| formula | symmetry | system | method | remark | result | measured |
|---|---|---|---|---|---|---|
| rock-salt PbSe | Fm-3m | - | DFT-PBEsol | - | unit-cell parameter a 6.094 angstrom | a = 6.13 Å (cubic) |
| Hf$_{3}$MoW$_{2}$N$_{6}$ | P$\bar{6}$2m, No. 189 | - | DFT-PBE | doubtful: it includes the strain energy of another functional's geometry | excess enthalpy over a mechanical mixture of P$\bar{6}$m2 HfWN$_{2}$ and P$\bar{6}$m2 HfMoN$_{2}$ -0.520 meV per atom | - |
| 4H-silicon carbide | P6$_{3}$mc, No. 186 | -1% biaxial strain in the (0001) plane | PBE0 | - | calculated widest DOS gap near the Fermi level E$_{F}$ 3.812 eV; calculated HOMO-LUMO gap 3.812 eV | unstrained SiC (4H, P63mc): band gap 3.26 eV (below 5 K) |
| In3GaTe2Se2 | C2 | (100) surface, 8.1 Å film | DFT-HSE06 | doubtful: the cells may differ in a second way, such as a distortion that only some of them made, so their differences needn't come from the stated change | ionization energy 5.29 eV | - |